[r2SCAN meta-GGA] ErIr2In [No. 225]: Er d DOS at E_F = 0.07 per eV per Er atom